Within r2SCAN+rVV10, Cl5 Sn1 Tl1 [C2/m, #12] is found to have a cell volume per atom of 27.1 A^3/atom.